First-principles data

r²SCAN on HSE06 geometries run on 4H-SiC, (H_i + Be_Si) complex, 4H polytype, charge 0, spin 1/2, on the quasi-cubic site of Si, about C1 symmetry, nucleus: Si with 4 C at 1.87 to 1.92 Å, 1.87 Å from the atom with the most spin (remark: the isotropic part lacks core polarization) finished: ²⁹Si isotropic hyperfine coupling constant = 18.3 MHz, ²⁹Si anisotropic HFCC A_aniso (A∥ = A_iso + 2A_aniso) = -1.20 MHz
PBEsol on HSE06 geometries run on diamond cubic Si (Fd-3m), Pt on Si's site next to Te on Si's site, charge +1, spin 1/2, about Cs symmetry, nucleus: Si with 4 Si at 2.35 to 2.36 Å, 5.88 Å from the atom with the most spin, mean of 2 alike (remark: the isotropic part lacks core polarization) finished: ²⁹Si isotropic hyperfine coupling constant = -24.7 MHz, ²⁹Si anisotropic HFCC A_aniso (A∥ = A_iso + 2A_aniso) = -3.56 MHz
DD-PBE0 on HSE06 geometries run on α-quartz SiO2, (S_O + Ge_Si) complex, charge -1, spin 1/2, about C1 symmetry, nucleus: Si with 4 O at 1.58 to 1.63 Å, 3.22 Å from the atom with the most spin (remark: a lower, rearranged state exists; the isotropic part lacks core polarization) finished: ²⁹Si isotropic hyperfine coupling constant = -14.2 MHz, ²⁹Si anisotropic HFCC A_aniso (A∥ = A_iso + 2A_aniso) = -0.81 MHz